{"formula": "bare Cu(111) versus methylated amorphous SiO2 (a model of SiOCH), with 2.8 Si-CH3 and 1.4 OH per nm²", "case": "initial uptake of bis(ethylcyclopentadienyl)ruthenium after the inhibitor CF3COOH (100 Pa; a layer with a one-molecule gap in each cell wherever it stays), precursor supplied at 10 Pa", "xc": "transition-state theory on rev-vdW-DF2//r2SCAN+rVV10 (no better than guessing on published processes)", "remark": "this method missed its lab check on sticking probabilities; first steps on ideal surfaces, not a film's selectivity; one patch of a glass that a learned potential made; the slab may have a lower form; this approach missed its lab check on selectivity; uptake on Cu(111) is rough; uptake on SiOCH may be too high", "log10 of the uptake rate on Cu(111) over that on SiOCH (250 °C)": 7.3}